First-principles data

## Ti$_2$WCo$_3$Ge$_3$ (Amm2, No. 38)
DFT-r2SCAN results
remark: doubtful
E$_{form}$: -0.3 eV/atom

## La$_{18}$Ir$_3$Co$_2$Ni (P$\bar{1}$, No. 2)
DFT-PBEsol results
E$_{form}$: -0.2 eV/atom

## PdNiCuIn$_2$ (P3m1, No. 156)
MACE-MPA-0 (machine-learned potential) results
E$_{form}$: -0.2 eV/atom

## NbAuAl (P-6m2)
DFT-PBEsol results
E$_{form}$: -0.3 eV/atom

## CoPt2Al4 (R-3m)
DFT-HSE06 results
remark: doubtful: it includes the strain energy of another functional's geometry
E$_{form}$: -1.0 eV/atom

## Ti$_2$Al (P$\bar{6}$2m, No. 189)
DFT-PBEsol results
E$_{form}$: -0.3 eV/atom

## Cu$_2$Sn$_3$ (P6$_3$/mmc, No. 194)
DFT-PBEsol results
E$_{form}$: 0.0 eV/atom

## Pd$_2$Au$_6$Al (C2/m, No. 12)
DFT-HSE06 results
remark: doubtful: it includes the strain energy of another functional's geometry
E$_{form}$: -0.3 eV/atom

## Pt$_2$CuZn (R$\bar{3}$m, No. 166)
DFT (LDA) results
remark: doubtful: it includes the strain energy of another functional's geometry
E$_{form}$: -0.3 eV/atom

## Y$_6$TaNbO$_{14}$ (C2, No. 5)
SCAN results
remark: doubtful: it includes the strain energy of another functional's geometry
E$_{form}$: -3.7 eV/atom

## Ti$_2$AgCu$_3$ (P3m1, No. 156)
MACE-MPA-0 (machine-learned potential) results
E$_{form}$: 0.1 eV/atom

## Ga$_4$Al$_2$As$_5$P (C222, No. 21)
DFT-PBEsol results
E$_{form}$: -0.4 eV/atom

## TiHf$_2$PtSe$_8$ (P2/m, No. 10)
DFT (LDA) results
remark: doubtful: it includes the strain energy of another functional's geometry
E$_{form}$: -1.0 eV/atom

## LaNi$_2$AsN (Cmcm, No. 63)
BEEF-vdW results
remark: doubtful: it includes the strain energy of another functional's geometry
E$_{form}$: -0.7 eV/atom

## Ag$_{10}$CuAu$_3$ (Pm, No. 6)
DFT-PBEsol results
E$_{form}$: 0.0 eV/atom

## Cs2InBr5 (I4mm)
PET-OMat-S+D3(BJ) (machine-learned potential) results
E$_{form}$: -1.6 eV/atom

## Fe3RuCo2Ni2 (Fmm2)
BEEF-vdW results
remark: doubtful: it includes the strain energy of another functional's geometry
E$_{form}$: 0.1 eV/atom

## Ba2Pb2Ta3NbO12 (I4mm)
DFT-r2SCAN results
E$_{form}$: -2.7 eV/atom

## IrRh$_4$ (I4/m, No. 87)
PET-OMAD-S (machine-learned potential) results
E$_{form}$: 0.0 eV/atom

## KScO2 (P63/mmc)
DFT-PBEsol results
E$_{form}$: -2.8 eV/atom

## Sc$_2$HfB$_6$ (P6/mmm, No. 191)
WC results
remark: doubtful: it includes the strain energy of another functional's geometry
E$_{form}$: -1.0 eV/atom

## LiCu$_2$AgO$_4$ (Pmm2, No. 25)
SevenNet-l3i5 (machine-learned potential) results
E$_{form}$: -0.7 eV/atom

## Sc2VO5 (I-4)
DFT-r2SCAN results
E$_{form}$: -3.4 eV/atom

## Mn$_7$As$_4$ (P$\bar{6}$m2, No. 187)
DFT-r2SCAN results
E$_{form}$: -0.3 eV/atom